According to MACE-MPA-0 (machine-learned potential), the (110) surface of BaNiSb (space group P213) (9.7 Å film) has a γ$_{surf}$ of 0.60 J m-2. According to r2SCAN, the (10-10) surface of Hf2As (space group P-62m) (12.5 Å film) has a γ$_{surf}$ of 1.45 J m-2. According to PET-OMAD-S (machine-learned potential), the (100) face of Nb$_6$Mo (space group C2/m, #12) (15.3 Å thick) has a γ$_{surf}$ of 2.39 J m-2. According to r2SCAN, the (101) face of Hf$_5$Ru$_4$Co (space group P4/mmm, #123) (9.4 Å thick) has a γ$_{surf}$ of 2.77 J m-2. At the r2SCAN level, the (010) face of PdNiGeSi (space group Pmc2$_1$, #26) (17.8 Å thick) shows a γ$_{surf}$ of 1.74 J m-2. At the HSE06 level, the (11-20) surface of Ga2PSb (space group P3m1) (6.1 Å film) (remark: doubtful: it includes the strain energy of another functional's geometry) shows a γ$_{surf}$ of 0.49 J m-2. According to r2SCAN+D3(BJ)-ATM, the (10-10) face of CaLa$_2$ZrO$_6$ (space group R-3, #148) (5.2 Å thick) (remark: doubtful: it includes the strain energy of another functional's geometry) has a γ$_{surf}$ of 1.29 J m-2. According to HSE06, the (001) face of Rh$_4$InSe$_8$ (space group F-43m, #216) (15.8 Å thick) (remark: doubtful: it includes the strain energy of another functional's geometry) has a γ$_{surf}$ of 0.32 J m-2. According to WC, the (110) face of NbRh$_5$In$_4$ (space group P4/mmm, #123) (8.6 Å thick) (remark: doubtful: it includes the strain energy of another functional's geometry) has a γ$_{surf}$ of 1.58 J m-2. At the PBEsol level, the (010) face of Rh$_5$Sn (space group Cmmm, #65) (11.6 Å thick) shows a γ$_{surf}$ of 2.84 J m-2. At the HISS level, the (110) surface of Nb5Mo (space group P4/mmm) (4.6 Å film) (remark: doubtful: it includes the strain energy of another functional's geometry) shows a γ$_{surf}$ of 2.61 J m-2. According to r2SCAN+rVV10+SOC, the (100) face of Hf$_6$MoAl (space group I4/mmm, #139) (11.3 Å thick) (remark: doubtful: it includes the strain energy of another functional's geometry) has a γ$_{surf}$ of 2.11 J m-2.